Computed values

crystal	system	method	remark	result
rock-salt magnesium oxide	Li interstitial, ground-state configuration along the migration path	DFT-r2SCAN	not checked against measurements	diagonal component of the isotropic elastic dipole tensor, P11 = P22 = P33 (charge state +1, EF at VBM, positive for lattice expansion) 9.1 eV
α-cristobalite SiO2(101) surface with a single-silanol density of 4.9 nm⁻²	reaction O-Hf(C5H5)(NMe2)2* + O3 → O-Hf(C5H5)(NMe2)(NMeCH2-OOOH)* (oxidant's insertion; following O-H* + HfCp(NMe2)3 → O-Hf(C5H5)(NMe2)2* + HNMe2; the grafted Hf is bonded to one O of the surface), surface cell area 1.63 nm²	r2SCAN+rVV10	-	q_Bader of the reacting C atom at the TS 0.38 e; q_Bader of the reacting H atom at the TS 0.26 e